Q: What does r2SCAN give for orthorhombic La₄O₃N in Cmmm?
A: The interband ε2 (0.5 eV) is 13, the interband ε2 (0.75 eV) is 3.1, the interband ε2 (1 eV) is 1.0, the interband ε2 (1.25 eV) is 0.43, the interband ε2 (1.5 eV) is 0.23 and the interband ε2 (2 eV) is 1.0.

Task: estimate the r²SCAN+rVV10 result for W2MoTe2Se2S2 in P3m1.
Answer: energy above hull 98 meV/atom, cohesive energy 4.89 eV/atom, density 7.93 g/cm³ and formation energy with spin-orbit coupling -0.496 eV/atom

Q: What does HSE06 give for monoclinic C₉H₁₅ClN₂O₃ in P2₁?
A: The theoretical least direct gap is 4.65 eV and the theoretical band gap with spin-orbit coupling is 4.65 eV.

Q: What does r2SCAN give for orthorhombic Hf₂ZrP in Cmcm?
A: The bulk modulus is 138 GPa.

Q: What does r²SCAN+U give for monoclinic Li₂NiP₂O₇ in P2₁?
A: The mean Bader basin volume (Li) is 3.3 Å³, the mean Bader basin volume (Ni) is 9.0 Å³, the mean Bader basin volume (P) is 2.8 Å³ and the mean Bader basin volume (O) is 16.0 Å³.

Task: estimate the r2SCAN result for rhombohedral Sr₂Pd₇ in R-3m.
Answer: log moment slope with log volume 2.94 and hydrostatic bulk modulus 108 GPa

Task: estimate the r²SCAN shifted to the HSE06 gap result for TlSr2Nb3O10 in P4/mmm.
Answer: onset of direct absorption at 1 per μm 4.01 eV, theoretical onset above band gap 1.23 eV, onset of direct absorption at 10 per μm 5.03 eV, direct absorption at 589 nm 0.00 per μm and efficiency of an ideal solar cell 0.5 μm thick by direct absorption 0.0 %

Q: What does r2SCAN give for orthorhombic MgP₆N₁₂H₄ in Cmce?
A: The mean electron mass is 0.62 electron masses.

Q: What does r2SCAN give for NaCuS2 in Pnnm?
A: The theoretical band gap is 1.01 eV.

Q: What does r2SCAN give for tetragonal Ba₂Ag₃ZnSn₄ in P-4m2?
A: The reflectance (450 nm) is 50 %, the reflectance (550 nm) is 47 %, the reflectance (633 nm) is 42 % and the reflectance (650 nm) is 44 %.

Q: What does r2SCAN give for Bi2W2O9 in Pbcn?
A: The mean Bader basin volume (Bi) is 18.2 Å³, the mean Bader basin volume (W) is 9.0 Å³ and the mean Bader basin volume (O) is 13.5 Å³.

Task: estimate the r2SCAN result for cubic VMo₃ in Fm-3m.
Answer: energy of formation -0.10 eV per atom

Q: What does r²SCAN+U shifted to the HSE06 gap give for CeMoO4Cl in P21/c?
A: The refractive index at 589 nm (at 31° from c) is 2.08, the refractive index at 589 nm (along b) is 2.14 and the refractive index at 589 nm (at 31° from a) is 2.16.

Q: What does r2SCAN give for Ba2Pd4CuSb3 in P-4m2?
A: The interband ε2 (3 eV) is 8.0 and the interband ε2 (5 eV) is 6.3.

Q: What does r2SCAN give for FePd5Te in P4/mmm?
A: The sizes of spin moments (with spin-orbit coupling, Fe) is 3.61 μB and the sizes of spin moments (with spin-orbit coupling, Pd) is 0.17 μB.

Q: What does r²SCAN + spin-orbit coupling give for cubic Mg₂HfO₄ in Fd-3m?
A: The r2SCAN gap with the coupling is 5.22 eV.

Task: estimate the r2SCAN result for Mn4FeZnN2 in P-6m2.
Answer: states at the Fermi level 0.42 per eV per atom

Q: What does r2SCAN give for SrCa3Sn4O12 in Pm?
A: The shear modulus is 87.5 GPa, the Young's modulus is 223 GPa, the Poisson ratio is 0.27, the density is 5.76 g/cm³, the hydrostatic bulk modulus is 165 GPa and the universal anisotropy index is 0.04.

Task: estimate the r2SCAN result for rhombohedral Sc₃IrO in R-3c.
Answer: permittivity at 633 nm (ε1) 4.6 and permittivity at 633 nm (ε2) 10

Task: estimate the r²SCAN+rVV10 result for orthorhombic Rb₄P₂₁I in Cmcm.
Answer: mean Bader basin volume (Rb) 29.3 Å³, mean Bader basin volume (P) 25.2 Å³ and mean Bader basin volume (I) 65.1 Å³

Task: estimate the r²SCAN+rVV10 result for rhombohedral Cs₂Rb₂CdP₂ in R-3m.
Answer: elastic constant (C11) 25.6 GPa, elastic constant (C12) 10.7 GPa, elastic constant (C13) 9.1 GPa, elastic constant (C33) 35.8 GPa, elastic constant (C44) 4.0 GPa and elastic constant (C14) -1.3 GPa

Q: What does r²SCAN+rVV10 give for SrBi2Cu2O4Te2 in I4/mmm?
A: The states at Fermi level with spin-orbit coupling is 0.30 per eV per atom.

Q: What does r2SCAN give for trigonal Ag₂HfTi₂S₆ in P-31m?
A: The largest spin moment within a sphere is 0.63 μB.

Task: estimate the r2SCAN result for tetragonal MnNi₁₂Si₃ in P4/mmm.
Answer: site moments (Mn) 3.57 μB